DFT results

r2SCAN meta-GGA gives Zn at the Σ5 (001) twist grain boundary in bcc Mo (most stable site, one solute atom per 0.99 nm²) a shortest Zn-Mo distance from the solute of 2.56 Å, a Bader charge of the Zn solute of -0.34 e and a Voronoi volume of the Zn solute of 15.6 Å³.